First-principles data

Au5In4 (space group C2/m) was studied in r2SCAN meta-GGA, where its partial DOS of Au 5d states at EF per eV and Au atom equals 0.072, its partial DOS of In 5s states at EF per eV and In atom equals 0.11 and its partial DOS of In 5p states at EF per eV and In atom equals 0.26. Within r2SCAN+rVV10, Ba8RhN2 (space group C2/m) is found to have a μ_0M_s of 0.013 T and a spin polarization ratio at the Fermi level of -5 %. Within r2SCAN+rVV10, Rb3PaPu2S6 (space group C2/m) is found to have a Drude plasma energy ħΩ_p of 0.55 eV, a Fermi velocity vF (rms) of 0.69 ×10⁵ m/s, a bulk resistivity × electron mean free path of 125 ×10⁻¹⁶ Ω m², a lowest plasma frequency ωp of 0.27 eV, a plasma frequency along the direction where it is highest of 0.72 eV and a ρ × λ (best axis) of 77.3 ×10⁻¹⁶ Ω m². Within r2SCAN+U, Pb2Mn(HF2)F8 (space group P-1) is found to have a net magnetization of 0.00 Bohr magnetons per atom.